DFT results

According to r2SCAN, TlMnVS3 (space group Cmcm) has a modulus of the Mn atomic spin moment with SO coupling of 3.65 Bohr magnetons and a modulus of the V atomic spin moment with SO coupling of 1.75 Bohr magnetons.